crystal, space group, case, theory, remark, net magnetization [μB/atom]
Co1 Fe1 O2, P4/mmm, +1.5% biaxial strain parallel to (001), LAK, not the ground state, 1.75